{"formula": "SnNbS2", "sg": "P-6m2", "xc": "DFT-PBEsol", "phonon contribution to the resistivity at room temperature along the best-conducting axis [micro-ohm cm]": 19.17, "ratio of the resistivity along the least conductive direction to that along the most conductive": 3.41, "electron-phonon resistivity at 77 K in the Ziman approximation [micro-ohm cm]": 4.75, "temperature coefficient of the phonon-limited resistivity at room temperature [% per K]": 0.36, "τ_Drude(300 K) [fs]": 10.6, "PBEsol plasma energy [eV]": 4.30}
{"formula": "NaPbP", "sg": "P6_3mc", "xc": "r2SCAN+rVV10", "ΔHf [eV per atom]": -0.31}
{"formula": "cubic K2SiF6", "sg": "Fm-3m", "xc": "the Bethe-Salpeter equation (on r2SCAN's bands)", "lowest singlet exciton binding energy from the Bethe–Salpeter equation [eV]": 2.052, "energy of the first bright exciton relative to the lowest singlet exciton [meV]": 720, "total oscillator strength of the lowest bright exciton [per nm³]": 11.78, "energy of the lowest singlet exciton relative to the lowest triplet [meV]": 310.3}
{"formula": "LiGaGe2N4", "sg": "I-4", "xc": "r2SCAN+rVV10", "D_calc [g/cm^3]": 5.33, "formation energy ΔEcp relative to the most competing phases [meV/atom]": 5, "cohesive energy Ec [eV per atom]": 4.55}
{"formula": "Bi2Zn5S8", "sg": "P-4m2", "xc": "DFT-HSE06", "calculated minimum direct energy gap [eV]": 1.11}
{"formula": "C14 Laves phase KPb2", "xc": "DFT-PBEsol", "Allen–Dynes logarithmic average frequency [meV]": 5.6, "λL (clean limit) [nm]": 59, "superconducting coherence length in the clean limit [nm]": 584, "Fermi-surface variation of the superconducting energy gap Δ [%]": 32, "λep⟨(ħω)²⟩ [meV²]": 27}
{"formula": "Cs3ZnI5", "sg": "I4/mcm", "xc": "r2SCAN+rVV10", "D_calc [g/cm^3]": 4.45, "formation energy ΔEcp relative to the most competing phases [meV/atom]": -1, "cohesive energy Ec [eV per atom]": 2.71}
{"formula": "KN3", "sg": "C2/m", "xc": "DFT-HSE06", "calculated minimum direct energy gap [eV]": 5.29}